Calculated properties

formula; symmetry; system; method; remark; result
hafnon (hafnium orthosilicate); -; Na replacing Hf (NaHf), 25% Na; LDA; -; "total spin moment per cell 2.986 μB; highest spin magnetic moment among all atomic sites 0.303 μB"
y-yttrium pyrosilicate; -; Ti replacing Y (TiY), 1 in 8; r²SCAN; -; "total spin moment per cell 1 μB; highest spin magnetic moment among all atomic sites 0.781 μB"
calcite-type FeBO3; R-3c; Sn substituting for Fe, 1 in 8; r²SCAN; -; "total spin moment per cell 4 μB; highest spin magnetic moment among all atomic sites 4.122 μB"
monoclinic zinc molybdate; C2/m; N replacing O (NO) (site 3 of 5), 1 in 16; BEEF-vdW; -; "total spin moment per cell 0.999 μB; highest spin magnetic moment among all atomic sites 0.570 μB"
tetragonal tin(IV) sulfide; I4_1/amd; Lu replacing Sn (LuSn), 1 in 8; LDA; doubtful; "total spin moment per cell 0.000 μB; highest spin magnetic moment among all atomic sites 0.000 μB"
Hf3PtS8; -; neutral Hf vacancy (VHf) (site 1 of 2) in a sheet, 36-atom cell; GGA-PBEsol; doubtful: the moment doesn't fit the electron count, so bands are partly filled on this k-mesh; "total spin moment per cell 1 μB; highest spin magnetic moment among all atomic sites 0.137 μB"
tetragonal GaAl3N4; P-4m2; Hg replacing Al (HgAl) (site 2 of 2), 1 in 24; r²SCAN; -; "total spin moment per cell 1 μB; highest spin magnetic moment among all atomic sites 0.151 μB"
tetragonal Ba2Ag2NiO2Se2; I4/mmm; Sb replacing Se (SbSe), 1 in 8; HSE; doubtful: the cells may be in different spin or electronic states, so their differences needn't come from the stated change; total spin moment per cell 6.013 μB
tetragonal Sr8AuP5; I-4; neutral Sr vacancy (VSr) (site 1 of 2), 28-atom cell; optB88-vdW; -; "total spin moment per cell 1.974 μB; highest spin magnetic moment among all atomic sites 0.193 μB"
Rb3KNa2Bi2; P3m1; Te substituting for Bi (site 1 of 2), 1 in 8; LDA; doubtful; "total spin moment per cell 0.000 μB; highest spin magnetic moment among all atomic sites 0.000 μB"
monoclinic Ba2Ag5BiS6; C2/m; As replacing S (AsS) (next to 3 Ag, 2 Ba and 1 Bi), 8.33% As; GGA-PBEsol; doubtful; "total spin moment per cell 0.111 μB; highest spin magnetic moment among all atomic sites 0.030 μB"
tetragonal germanium(IV) sulfide; P4_2/nmc; Cr replacing Ge (CrGe), 1 in 8; rVV10; doubtful: the moment doesn't fit the electron count, so bands are partly filled on this k-mesh; "total spin moment per cell 0.889 μB; highest spin magnetic moment among all atomic sites 0.932 μB"
rhombohedral Cs3Li3As2; R-3m; neutral Li vacancy (VLi), 32-atom cell; PBEsol+D3(BJ); -; "total spin moment per cell 1 μB; highest spin magnetic moment among all atomic sites 0.139 μB"
tetragonal zirconium orthosilicate; I4_1/amd; Ta replacing Zr (TaZr), 1 in 8; GGA-PBEsol; -; "total spin moment per cell 1 μB; highest spin magnetic moment among all atomic sites 0.496 μB"
Ra2AuInO4; P4/mmm; Mg substituting for Au, 1 in 4; GGA-PBEsol; doubtful: the moment doesn't fit the electron count, so bands are partly filled on this k-mesh; "total spin moment per cell 0.856 μB; highest spin magnetic moment among all atomic sites 0.044 μB"
molybdenite (molybdenum disulphide); P6_3/mmc; La replacing Mo (LaMo), 1 in 8; RS-DDH; doubtful; "total spin moment per cell 1.5 μB; highest spin magnetic moment among all atomic sites 0.346 μB"
TaMnB4; P6/mmm; neutral B-on-Mn antisite, 48-atom cell; HSE; doubtful; total spin moment per cell 1.655 μB
trigonal Ba3Ti2SnO9; P-3m1; neutral Ba vacancy (VBa) (site 2 of 2), 30-atom cell; PBEsol+SOC; -; "total spin moment per cell 1.992 μB; highest spin magnetic moment among all atomic sites 0.427 μB; maximum absolute local orbital moment 0.005 μB"
La3YO6; P-6m2; neutral La vacancy (site 2 of 3), 30-atom cell; r²SCAN+D3(BJ); -; "total spin moment per cell 2.902 μB; highest spin magnetic moment among all atomic sites 0.290 μB"
tetragonal Al4P2AsSb; I-4; Se replacing P (SeP) (site 1 of 2), 1 in 8; r²SCAN; doubtful; "total spin moment per cell 0.102 μB; highest spin magnetic moment among all atomic sites 0.001 μB"
HP-bismuth(III) oxide; -; Si replacing Bi (SiBi) (3-fold site), 1 in 16; r²SCAN+D3(BJ); doubtful: the moment doesn't fit the electron count, so bands are partly filled on this k-mesh; "total spin moment per cell 0.669 μB; highest spin magnetic moment among all atomic sites 0.031 μB"
tetragonal FrRb3Se2; P-4m2; neutral Fr vacancy (VFr), 24-atom cell; LDA; doubtful; "total spin moment per cell 0.198 μB; highest spin magnetic moment among all atomic sites 0.015 μB"
cristobalite silicon dioxide; P4_12_12; Au replacing Si (AuSi), 25% Au; TASK; -; "total spin moment per cell 0.999 μB; highest spin magnetic moment among all atomic sites 0.214 μB"
TaNbAs2; Imm2; neutral Nb vacancy, under -2.4% of biaxial strain in the (001) plane ({001} on the underlying tetragonal axes), 36-atom cell; SOGGA11; doubtful; "total spin moment per cell 0.001 μB; highest spin magnetic moment among all atomic sites 0.000 μB"